formula & system & method & remark & Hirshfeld charge on Co in the product [e] \\
\hline
gas-phase reaction CoCp(CO) + C6H5OH → CoH(OC6H5)Cp(CO) & second reactant: a molecular model of a phenolic hydroxyl; surface modeled: an oxidised carbon mask, or a resist & ωB97X-D3(BJ) & - & 0.12 \\
gas-phase reaction CoCp(CO) + Si(OH)(NH2)3 → CoH(OSi(NH2)3)Cp(CO) & second reactant: a molecular model of a silanol on nitride; surface modeled: silicon nitride & ωB97X-D3(BJ) & - & 0.13 \\
vapor-phase conversion of Co(CO)$_{2}$(NO) into CoH(NH$_{2}$)(CO)$_{2}$(NO) via NH$_{3}$ oxidative addition & - & ωB97X-D3(BJ) & spin-contaminated; a species has a lower, rearranged form; the path may end in a higher isomer of the product & 0.03 \\
gas-phase oxidative addition CoCp(CO) + CH3CH2I → Co(C2H5)CpI(CO) & - & ωB97X-D3(BJ) & - & 0.07 \\
vapor-phase conversion of Co(CO)$_{3}$ into CoHCl(CO)$_{3}$ via HCl oxidative addition & - & ωB97X-D3(BJ) & the path may end in a higher isomer of the product & 0.02 \\
gas-phase oxidative addition CoCp(CO) + HI → CoHCpI(CO) & - & ωB97X-D3(BJ) & - & 0.02 \\